formula & symmetry & theory & remark & energy of mixing from UGeO4 and USiO4 in the I41/a structure [meV/atom] \\
\hline
U2SiGeO8 & I-4 & LDA (VWN) & doubtful: it includes the strain energy of another functional's geometry & 6.119 \\